Task: estimate the PBE result for Pb2SiGeO8 (Pm, no. 6).
Answer: volume 11.6 Å³ per atom

Task: estimate the PET-OMAD-S+D3(BJ) (machine-learned potential) result for TiHfPb2O6 (I4mm, no. 107) ((100) in-plane biaxial strain of +2%, no out-of-plane cell relaxation).
Answer: energy relative to the unstrained cell 9.612 meV/atom and mean in-plane stress, positive in tension 5.638 GPa

Q: What does PBEsol give for Mg3YSi2 (P6/mmm, no. 191) (keeping the YAg3Si2 lattice)?
A: The theoretical band gap is 0.00 eV.

Q: What does PBEsol give for a sheet of NiClI (+1% biaxial strain in its plane)?
A: The net magnetic moment is 0.67 μB per atom.

Q: What does PBEsol give for CdAg2Sc (Fm-3m, no. 225) (remark: without LO-TO splitting)?
A: The highest zone-center phonon frequency is 205 cm⁻¹.

Q: What does PET-MAD-S 1.6 (machine-learned potential) give for SrPd2AsSb (I4mm)?
A: The lowest optical phonon at the zone centre (negative if imaginary) is -46.36 cm⁻¹.

Task: estimate the vdW-DF-cx result for Hg2PbP2 (P-4m2).
Answer: volume 23.1 Å³ per atom

Task: estimate the r2SCAN+D3(BJ) result for Ga2S2Te (I41md, no. 109) (biaxial ε_∥ = +2.4%, (001) plane).
Answer: energy relative to the unstrained cell 6.011 meV/atom and mean in-plane stress, positive in tension 1.657 GPa

Experimentally, ZrO2 (tetragonal, P42/nmc) has a smallest direct gap of 5.87 eV (film, nanostructure, 5 nm layers in Al2O3 nanolaminate, Al2O3 absorption subtracted, optical transmission and reflection).
Q: What does GW (G₀W₀@PBE) give for ZrO2 (P42/nmc)?
A: The theoretical smallest direct gap is 5.652 eV.

Task: estimate the PBE result for BiTi2LaO6 (Cm, no. 8).
Answer: density of states within about 0.2 eV of the Fermi level 0.217 states/eV per atom

Q: What does r²SCAN give for Ga2Sr4PN (Amm2, no. 38)?
A: The density is 3.885 g/cm³, the mean distance to the nearest neighbour is 2.777 Å, the lattice constant a is 5.266 Å, the lattice constant b is 4.039 Å, the lattice constant c is 21.50 Å and the mean distance from the Ga site to its 2 nearest neighbours is 2.919 Å.

Experimentally, BiFeO3 (perovskite) has a saturation moment per atom of 0.01 μB (in a saturating field, 5 K, weak ferromagnetism of canted antiferromagnet, epitaxial film, SQUID magnetometry).
Task: estimate the r²SCAN result for rhombohedral BiFeO3 (R3c) (at 6 GPa).
Answer: net magnetic moment 0.00 μB per atom